First-principles data

formula & system & method & remark & areal density of N(film)–Pt(electrode) contacts [per nm²] & closest N(film)···Pt(electrode) contact [Å] & mean separation of film N and electrode Pt atoms in contact across the interface [Å] & areal density of Al(film)–Pt(electrode) contacts [per nm²] & closest Al(film)···Pt(electrode) contact [Å] & mean separation of film Al and electrode Pt atoms in contact across the interface [Å] \\
\hline
wurtzite Al$_{0.67}$Sc$_{0.33}$N(0001) capacitor with short-circuited Pt(111) electrodes & 8 cation planes thick, ordered alloy with zigzag chains of the rarer cation, fcc Pt strained to fit the film, single domain, with 1/3 F added for each outermost cation at its top interface, polarized toward the top interface, at the interface that the polarization points toward & r2SCAN+rVV10 & not checked against measurements; the film reconstructed here & 10.9 & 2.07 & 2.08 & 10.9 & 2.48 & 2.50 \\
a shorted capacitor of wurtzite AlN (0001) between Pt(111) electrodes & 8 cation planes thick, fcc Pt strained to fit the film, abrupt single-domain model, with 2/3 N added for each outermost cation at its top interface, polarized toward the top interface, at the interface that the polarization points away from & r2SCAN+rVV10 & not checked against measurements; an electrode reconstructed & 12.0 & 2.15 & 2.17 & 28.0 & 2.76 & 3.00 \\